DFT results

Formula  Symmetry  Method  Bulk modulus [GPa]
monoclinic Bi6S2Te7  C2/m  MACE-MPA-0+D3(BJ) (machine-learned potential)  37
trigonal Sb2TeY3  P-3m1  HSE  64
tetragonal AuPSr  I-4m2  HISS  73
orthorhombic Co2O4PtSi  Fmm2  PET-OMat-S (machine-learned potential)  116